La16AgBiIn14O48 [P-1, triclinic] by r2SCANh → net spin moment 0.0 μ_B/atom
CsZn3I7 [P3m1, trigonal] by r2SCAN+rVV10 → net spin moment 0.0 μ_B/atom
In6Ga7BiP14 [R3, rhombohedral] by r2SCANh → net spin moment 0.0 μ_B/atom
K3Pd8Hg [Cm] by r2SCAN (remark: the magnetic order is undecided) → net spin moment 0.0 μ_B/atom
K2SrSi2O6 [C2/m, monoclinic] by r2SCAN → net spin moment 0.0 μ_B/atom
Cs5Y6CuSe12 [P-62m] by r2SCAN+rVV10 → net spin moment 0.0 μ_B/atom
Al4RhF15 [R-3] by r2SCAN → net spin moment 0.0 μ_B/atom
Ni18Rh2O21 [C2/m, monoclinic] by r2SCAN+U → net spin moment 0.0 μ_B/atom
baria [Cmcm, orthorhombic] by HSE06+D3 → net spin moment 0.0 μ_B/atom
MgAl2GeAs4 [I-4] by r2SCAN+rVV10 → net spin moment 0.0 μ_B/atom
BaUO4 [Pbcm] by r2SCAN+rVV10 → net spin moment 0.0 μ_B/atom
Nb5Ge4 [P63/mcm, hexagonal] by r2SCAN → net spin moment 0.0 μ_B/atom
HfRuSb [F-43m] by r2SCAN → net spin moment 0.0 μ_B/atom
Ni3Pt5 [Cmmm, orthorhombic] by r2SCAN → net spin moment 0.6 μ_B/atom
tungstia [P6mm, hexagonal] by r2SCAN → net spin moment 0.0 μ_B/atom
Sr3MgHfN4 [Pnna] by r2SCAN+rVV10 → net spin moment 0.0 μ_B/atom